When wurtzite-structure GaN with 4.17% of its cation sites occupied by Dy (stress-free, one quasi-random Ga46Dy2N48 cell, uniform polarization reversal through the layered hexagonal structure) is calculated with HSE06 on r2SCAN+rVV10 geometries (remark: not checked against measurements), the barrier height for polarization switching is 457.8 meV per formula unit.

When polar orthorhombic (Pca21) ZrO2 with Er on 6.25% of the cation sites and compensating vacancies on 1.56% of the O sites ((111) film at -2% biaxial strain, one quasi-random Zr30Er2O63 cell, uniform polarization reversal with the polar and spacer layers swapping roles) is calculated with r2SCAN+rVV10 (remark: not checked against measurements), the barrier height for polarization switching is 32.3 meV per formula unit, the reaction energy of polarization switching, E_final − E_initial, without dopant rearrangement is 17.7 meV per formula unit, the P_s = ΔP/2 along the c axis is 52.5 μC cm⁻² and the P_s along the film normal is 31.3 μC cm⁻².

We ran r2SCAN+rVV10 on wurtzite ZnO with Ce on 2.08% of the cation sites and compensating vacancies on 2.08% of the cation sites (stress-free, one quasi-random Zn46CeO48 cell, lowest unconstrained path found for polarization reversal in 48 formula units) (remark: not checked against measurements) and found that its barrier height for polarization switching is 60.7 meV per formula unit.

We ran DFT (PBEsol) on polar o-HfO2 co-doped on the cation sublattice with Ba (3.12%) and Nb (6.25%) (stress-free, one quasi-random Hf29Nb2BaO64 cell, uniform polarization reversal with oxygen crossing the cation planes, through Pbcm) (remark: not checked against measurements) and found that its barrier height for polarization switching is 142.0 meV per formula unit, its reaction energy of polarization switching, E_final − E_initial, without dopant rearrangement is -1.1 meV per formula unit and its P_s = ΔP/2 along the c axis is 67.1 μC cm⁻².

When Na and Y co-doped wurtzite ZnO (4.17% and 4.17% of cation sites, respectively) (stress-free, one quasi-random Zn44Na2Y2O48 cell, uniform polarization reversal through the layered hexagonal structure) is calculated with r2SCAN+rVV10 (remark: not checked against measurements), the barrier height for polarization switching is 84.4 meV per formula unit, the reaction energy of polarization switching, E_final − E_initial, without dopant rearrangement is 4.0 meV per formula unit and the P_s = ΔP/2 along the c axis is 80.0 μC cm⁻².

We ran DFT (PBEsol) on polar orthorhombic (Pca21) Hf0.5Zr0.5O2 with Sr on 6.25% of the cation sites and compensating vacancies on 3.12% of the O sites ((001) film at 0% biaxial strain, one quasi-random Hf15Zr15Sr2O62 cell, lowest unconstrained path found for polarization reversal in 32 formula units) (remark: not checked against measurements) and found that its barrier height for polarization switching is 27.0 meV per formula unit.

We ran DFT (PBEsol) on polar o-ZrO2 co-doped on the cation sublattice with Ca (6.25%) and W (6.25%) (stress-free, one quasi-random Zr28Ca2W2O64 cell, uniform polarization reversal with the polar and spacer layers swapping roles) (remark: not checked against measurements) and found that its barrier height for polarization switching is 28.8 meV per formula unit, its reaction energy of polarization switching, E_final − E_initial, without dopant rearrangement is -3.3 meV per formula unit and its P_s = ΔP/2 along the c axis is 53.7 μC cm⁻².

When polar o-Hf0.5Zr0.5O2 co-doped on the cation sublattice with Ge (3.12%) and Ce (3.12%) (stress-free, one quasi-random Hf15Zr15GeCeO64 cell, uniform polarization reversal through the tetragonal structure) is calculated with DFT (PBEsol) (remark: not checked against measurements), the barrier height for polarization switching is 33.2 meV per formula unit, the reaction energy of polarization switching, E_final − E_initial, without dopant rearrangement is -4.6 meV per formula unit and the P_s = ΔP/2 along the c axis is 49.1 μC cm⁻².

When ZrO2 (polar orthorhombic, Pca2_1) co-doped with Y on 3.12% and Gd on 3.12% of cation sites, with charge-compensating vacancies on 1.56% of the O sublattice (stress-free, one quasi-random Zr30YGdO63 cell, uniform polarization reversal through the tetragonal structure) is calculated with HSE06 on r2SCAN+rVV10 geometries (remark: not checked against measurements), the barrier height for polarization switching is 32.3 meV per formula unit.

We ran r2SCAN+rVV10 on polar o-ZrO2 co-doped on the cation sublattice with Mg (3.12%) and Nb (6.25%) (stress-free, one quasi-random Zr29Nb2MgO64 cell, lowest unconstrained path found for polarization reversal in 32 formula units) (remark: not checked against measurements) and found that its barrier height for polarization switching is 31.3 meV per formula unit.

We ran DFT-LDA on ZrO2 (Pca2₁) doped with Ti at 12.5% of the cation sublattice ((001) film at +2% biaxial strain, one quasi-random Zr28Ti4O64 cell, lowest unconstrained path found for polarization reversal in 32 formula units) (remark: not checked against measurements; the path passes a structure below both polar states; its saddle is one of uniform reversal) and found that its barrier height for polarization switching is 1.6 meV per formula unit.

We ran DFT-LDA on Zn and Si co-doped wurtzite AlN (16.7% and 16.7% of cation sites, respectively) ((0001) film at +2% biaxial strain, one quasi-random Al32Zn8Si8N48 cell, uniform polarization reversal through the layered hexagonal structure) (remark: not checked against measurements) and found that its barrier height for polarization switching is 350.4 meV per formula unit, its reaction energy of polarization switching, E_final − E_initial, without dopant rearrangement is -0.2 meV per formula unit and its P_s = ΔP/2 along the c axis is 130.5 μC cm⁻².

We ran HSE06 on r2SCAN+rVV10 geometries on polar orthorhombic (Pca21) HfO2 with Y on 6.25% of the cation sites and compensating vacancies on 1.56% of the O sites ((111) film at -1% biaxial strain, one quasi-random Hf30Y2O63 cell, uniform polarization reversal with oxygen crossing the cation planes, through Pbcm) (remark: not checked against measurements) and found that its barrier height for polarization switching is 185.3 meV per formula unit.

When Mg and Hf co-doped wurtzite AlN (8.33% and 8.33% of cation sites, respectively) ((0001) film at -1% biaxial strain, one quasi-random Al40Mg4Hf4N48 cell, uniform polarization reversal through the layered hexagonal structure) is calculated with DFT (PBEsol) (remark: not checked against measurements), the barrier height for polarization switching is 361.4 meV per formula unit, the reaction energy of polarization switching, E_final − E_initial, without dopant rearrangement is 5.4 meV per formula unit and the P_s = ΔP/2 along the c axis is 128.8 μC cm⁻².

When zirconium-doped wurtzite AlN (6.25% of the cation sites) with 2.08% compensating cation vacancies ((0001) film at -3% biaxial strain, one quasi-random Al44Zr3N48 cell, uniform polarization reversal through the layered hexagonal structure) is calculated with HSE06 on r2SCAN+rVV10 geometries (remark: not checked against measurements), the barrier height for polarization switching is 544.6 meV per formula unit.

We ran DFT (r2SCAN) on wurtzite AlN with Be on 4.17% of the cation sites and Sn on 4.17% of the cation sites (stress-free, one quasi-random Al44Be2Sn2N48 cell, uniform polarization reversal through the layered hexagonal structure) (remark: not checked against measurements) and found that its barrier height for polarization switching is 255.1 meV per formula unit, its reaction energy of polarization switching, E_final − E_initial, without dopant rearrangement is 1.5 meV per formula unit and its P_s = ΔP/2 along the c axis is 134.5 μC cm⁻².

We ran HSE06 on r2SCAN+rVV10 geometries on wurtzite GaN with Mg on 16.7% of the cation sites and Hf on 16.7% of the cation sites ((0001) film at -2% biaxial strain, one quasi-random Ga32Mg8Hf8N48 cell, lowest unconstrained path found for polarization reversal in 48 formula units) (remark: not checked against measurements) and found that its barrier height for polarization switching is 78.1 meV per formula unit.

When hafnium-doped wurtzite AlN (6.25% of the cation sites) with 2.08% compensating cation vacancies ((0001) film at +2% biaxial strain, one quasi-random Al44Hf3N48 cell, uniform polarization reversal through the layered hexagonal structure) is calculated with DFT (r2SCAN) (remark: not checked against measurements), the barrier height for polarization switching is 230.7 meV per formula unit, the reaction energy of polarization switching, E_final − E_initial, without dopant rearrangement is 1.7 meV per formula unit and the P_s = ΔP/2 along the c axis is 118.6 μC cm⁻².

When wurtzite-structure AlN with 8.33% of its cation sites occupied by Fe (stress-free, one quasi-random Al44Fe4N48 cell, lowest unconstrained path found for polarization reversal in 48 formula units) is calculated with DFT (PBEsol) (remark: not checked against measurements), the barrier height for polarization switching is 89.4 meV per formula unit.

We ran DFT (r2SCAN) on polar orthorhombic (Pca21) HfO2 with N on 1.56% of the anion sites and F on 1.56% of the anion sites (stress-free, Hf32O62NF cell, uniform polarization reversal with the polar and spacer layers swapping roles) (remark: not checked against measurements; another path to the same state is lower) and found that its barrier height for polarization switching is 76.6 meV per formula unit.

We ran r2SCAN+rVV10 on wurtzite AlN with Mg on 16.7% of the cation sites and Ti on 16.7% of the cation sites ((0001) film at +1% biaxial strain, one quasi-random Al32Mg8Ti8N48 cell, uniform polarization reversal through the layered hexagonal structure) (remark: not checked against measurements) and found that its barrier height for polarization switching is 185.3 meV per formula unit, its reaction energy of polarization switching, E_final − E_initial, without dopant rearrangement is -1.5 meV per formula unit and its P_s = ΔP/2 along the c axis is 118.8 μC cm⁻².

When ZrO2 (polar orthorhombic, Pca2_1) co-doped with Al on 6.25% and Si on 3.12% of cation sites, with charge-compensating vacancies on 1.56% of the O sublattice (stress-free, one quasi-random Zr29Al2SiO63 cell, lowest unconstrained path found for polarization reversal in 32 formula units) is calculated with DFT (r2SCAN) (remark: not checked against measurements; the polar phase is strongly distorted), the barrier height for polarization switching is 77.7 meV per formula unit.

We ran DFT (PBEsol) on polar orthorhombic (Pca21) Hf0.5Zr0.5O2 with Tm on 6.25% of the cation sites and compensating vacancies on 1.56% of the O sites (stress-free, one quasi-random Hf15Zr15Tm2O63 cell, uniform polarization reversal with the polar and spacer layers swapping roles) (remark: not checked against measurements) and found that its barrier height for polarization switching is 47.2 meV per formula unit, its reaction energy of polarization switching, E_final − E_initial, without dopant rearrangement is 15.5 meV per formula unit and its P_s = ΔP/2 along the c axis is 49.4 μC cm⁻².

When S-doped wurtzite Zn0.67Mg0.33O (8.33% anion substitution) (stress-free, one quasi-random Zn32Mg16O44S4 cell, lowest unconstrained path found for polarization reversal in 48 formula units) is calculated with DFT (r2SCAN) (remark: not checked against measurements), the barrier height for polarization switching is 54.2 meV per formula unit.

We ran DFT-LDA on wurtzite AlN with B on 4.17% of the cation sites and Gd on 4.17% of the cation sites (stress-free, one quasi-random Al44B2Gd2N48 cell, lowest unconstrained path found for polarization reversal in 48 formula units) (remark: not checked against measurements) and found that its barrier height for polarization switching is 80.4 meV per formula unit.

When polar orthorhombic (Pca21) HfO2 with Ca on 6.25% of the cation sites and compensating vacancies on 3.12% of the O sites ((111) film at -2% biaxial strain, one quasi-random Hf30Ca2O62 cell, lowest unconstrained path found for polarization reversal in 32 formula units) is calculated with DFT (r2SCAN) (remark: not checked against measurements), the barrier height for polarization switching is 25.8 meV per formula unit.

We ran DFT-LDA on Zn and Ti co-doped wurtzite GaN (16.7% and 16.7% of cation sites, respectively) ((0001) film at +2% biaxial strain, one quasi-random Ga32Zn8Ti8N48 cell, uniform polarization reversal through the layered hexagonal structure) (remark: not checked against measurements) and found that its barrier height for polarization switching is 302.8 meV per formula unit, its reaction energy of polarization switching, E_final − E_initial, without dopant rearrangement is -0.8 meV per formula unit and its P_s = ΔP/2 along the c axis is 124.3 μC cm⁻².

We ran HSE06 on r2SCAN+rVV10 geometries on wurtzite AlN with Mg on 16.7% of the cation sites and Hf on 16.7% of the cation sites ((0001) film at +2% biaxial strain, one quasi-random Al32Mg8Hf8N48 cell, lowest unconstrained path found for polarization reversal in 48 formula units) (remark: not checked against measurements) and found that its barrier height for polarization switching is 51.8 meV per formula unit.

When polar orthorhombic (Pca21) ZrO2 with S on 1.56% of the anion sites (stress-free, Zr32O63S cell, uniform polarization reversal through the tetragonal structure) is calculated with r2SCAN+rVV10 (remark: not checked against measurements; probably an upper bound), the barrier height for polarization switching is 50.6 meV per formula unit.

When polar orthorhombic (Pca21) ZrO2 with Ga on 6.25% of the cation sites and compensating vacancies on 1.56% of the O sites ((111) film at +1% biaxial strain, one quasi-random Zr30Ga2O63 cell, lowest unconstrained path found for polarization reversal in 32 formula units) is calculated with DFT (PBEsol) (remark: not checked against measurements), the barrier height for polarization switching is 24.8 meV per formula unit.

We ran DFT (r2SCAN) on polar o-HfO2 co-doped with cation-site La (6.25%) and anion-site H (3.12%) (stress-free, one quasi-random Hf30La2O62H2 cell, lowest unconstrained path found for polarization reversal in 32 formula units) (remark: not checked against measurements) and found that its barrier height for polarization switching is 44.7 meV per formula unit.

We ran DFT (r2SCAN) on polar orthorhombic (Pca21) Hf0.5Zr0.5O2 with Be on 3.12% of the cation sites and compensating vacancies on 1.56% of the O sites ((111) film at +2% biaxial strain, one quasi-random Zr16Hf15BeO63 cell, uniform polarization reversal through the tetragonal structure) (remark: not checked against measurements) and found that its barrier height for polarization switching is 33.6 meV per formula unit, its reaction energy of polarization switching, E_final − E_initial, without dopant rearrangement is 23.6 meV per formula unit and its P_s = ΔP/2 along the c axis is 37.3 μC cm⁻².